{"compound": "PbSi₇C₈", "space_group": "No. 156", "system": "at 10 GPa", "method": "PET-OMat-S (machine-learned potential)", "remark": "without LO-TO splitting", "ω_max(Γ) [cm^-1]": 942}
{"compound": "tungsten molybdenum selenide WMo₂Se₆", "space_group": "No. 156", "method": "PBE0@PBE", "calculated minimum direct energy gap [eV]": 2.503}